Li3IrTe6 (R-3m) by r2SCAN+D4 → atomic volume 26.3 Å^3/atom